First-principles data

Isopropoxodimethylaluminium adsorbed on a full inhibitor layer of butanethiol (bound by BuSH → C4H9S* + ½ H2; 5.7 per nm²) on bare (0001) face of ruthenium (A = 1.57 nm² per cell) was studied in r²SCAN+rVV10, where its closest approach of the molecule's Al to any inhibitor H atom equals 2.51 Å, its Δz of the precursor's Al from the undisturbed layer's top heavy atom, positive above it equals 2.5 Å and its net Bader charge of the adsorbed molecule equals 0.01 e.